Computed values

compound  system  theory  remark  result
a-Ga-Zn-O (cation ratio Ga:Zn = 5:1)  O atom (bonded to 2 Ga and 1 Zn; 3.21 Å from the defect) at an O vacancy with one H 2.1 Å away (charge -1; as H on metal; the missing O was bonded to 3 Ga; the metals nearest to the vacant site are Ga at 1.5 Å, Ga at 1.6 Å, Ga at 2.1 Å, Ga at 3.2 Å and Zn at 3.3 Å)  HSE06 on r²SCAN geometries  such values missed their lab check; a learned potential made the glass; metals trap two of the electrons  oxygen-17 quadrupolar coupling C_Q -5.26 MHz
Hf_i in amorphous W₃₉Si₂₃N₃₈  largest-void insertion with ionic relaxation, mean of the per-site values  PBEsol on r²SCAN geometries  the same calculation in r2SCAN missed its lab check; a learned potential made the glass; the glass settled further at some sites; other atoms move most in some hops; some hops don't start from their lowest state; an estimate, as the glass settled further at some sites; single hops understate the barrier to diffusion  solution energy at the easiest hop's saddle against bulk Hf -0.21 eV
gallium(III) nitride (GaN)  P replacing N adjacent to Fe replacing Ga, charge 0, spin 5/2, about C3v symmetry, nucleus: Fe with 3 N at 1.95 Å and 1 P at 2.25 Å, part of the defect and with the most spin  hybrid DFT (HSE06)  transition-metal guests' couplings missed their lab check; the orbital term is left out, and may be large  A_iso(⁵⁷Fe) -13.4 MHz; ⁵⁷Fe dipolar hyperfine parameter A_dip (A∥ = A_iso + 2A_dip) -0.49 MHz
IM2 in aqueous OH⁻/N(CH₃)₄⁺ cleavage of the Si–Ge bond of the SiGe model cluster Si(GeH₃)₃–GeH₃  3 further explicit waters, etchant at 1 mol/L, its parts already together, associative path; at this point: with the bond broken and a new group on the center  ωB97M-V/SMD//B3LYP-D4  -  IAO net charge q(Si) of the central atom 0.60 e; IAO charge q(Ge) of the leaving atom -0.37 e; Si–O Wiberg index for the newly created bond 0.74
slab model of the orthorhombic Pca21 Hf₀.₅Zr₀.₅O₂ (101) surface (free-standing, 8 cation layers)  polar axis c, Hf and Zr in alternating planes, +1.5% biaxial strain, 1 × (OH⁻ on the positive face and H⁺ on the negative face) per 38 Å² cell  PBEsol on r²SCAN+rVV10 geometries  not checked against measurements; the bare film is only metastable  ΔE per surface charge pair added by H₂O uptake, vs. the bare slab (negative if favorable) -2.583 eV
I transfer to the surface (AlI₃* → AlI₂* + I*) on the Al-terminated Al₃Ti(110) slab with a preadsorbed Ti layer of 17.9 atoms nm⁻²  supercell area of 1.4 nm²  rev-vdW-DF2  this method missed its lab check on clean surfaces' barriers; the surface itself rearranges; the program warned about an electronic state; the saddle is mainly another motion than the bond's breaking; further bonds break past the saddle  TS energy vs. gas-phase reactant -4.28 eV
bare (1̄11)-oriented monoclinic HfO₂ surface  one impact of a neutral 50 eV Xe atom, 0 K slab, normal-incidence trajectory whose line lies 0.80 Å from O 1.2 Å under the top and 1.59 Å from Hf 1.2 Å under the top, taken at the projectile's force maximum  PBEsol on r²SCAN geometries  not checked against measurements; one trajectory, not a mean  PE vs. resting slab + distant projectile 18.16 eV
the reaction OH* → H* + O* on Co/Si-terminated CoSi2(110)  -  r²SCAN+rVV10//rev-vdW-DF2  the same calculation in rev-vdW-DF2 missed its lab check  activation energy from the adsorbed reactant 0.90 eV
otherwise clean GaAs(111)A with the 2×2 reconstruction  reaction PH3(g) + CH3* → PH2* + CH4(g) (exchange with a surface group; the molecule's H atom bonds to the surface group's C atom, and the rest of the molecule stays on the surface) at a surface Ga atom, neighbouring As site occupied by H, cell area 1.66 nm²  rev-vdW-DF2//r²SCAN+rVV10  not checked against measurements  activation barrier relative to the adsorbed state 1.09 eV; transition state energy with respect to the isolated reactants 0.58 eV; E_b,rev referenced to the adsorbed products 1.46 eV
a shorted capacitor of wurtzite Al0.86Sc0.14N (0001) between Ni(111) electrodes  8 cation planes thick, ordered alloy with zigzag chains of the rarer cation, fcc Ni strained to fit the film, abrupt single-domain model, at the interface that the polarization points away from  r²SCAN+rVV10  not checked against measurements  N_contacts/A for N(film)–Ni(electrode) 19.7 per nm²; d_min(N_film–Ni_electrode) 1.96 angstrom; average N(film)–Ni(electrode) bond length 2.11 angstrom; N_contacts/A for Al(film)–Ni(electrode) 18.1 per nm²; d_min(Al_film–Ni_electrode) 2.56 angstrom; average Al(film)–Ni(electrode) bond length 2.72 angstrom
layered h-AlN (constrained flat) doped with 4.17 cat.% Si and with C on 4.17% of the anion sites  unstressed, disorder represented by a single Al₄₆Si₂C₂N₄₆ quasirandom cell  DFT (PBEsol)  not checked against measurements  relative energy with respect to the wurtzite phase 209.8 meV per formula unit
reaction H2* → 2 H* on Si-terminated IrSi(011) (axes b < a < c) precovered with 12.7 H per nm²  supercell area of 1.57 nm²  r²SCAN+rVV10//rev-vdW-DF2  not checked against measurements  surface reaction energy ΔE, each adsorbate in its own cell -0.65 eV